Calculated properties

InGaZnO₄ in a low-density amorphous state at 4.75 g/cm³, O atom (bonded to 1 Ga and 2 Zn at 1.85 to 1.95 Å), defect-free, melt-quenched sample 8 by r2SCAN with semicore states (remark: such values missed their lab check; a learned potential made the glass) -> ¹⁷O NMR quadrupolar coupling parameter C_Q 4.68 MHz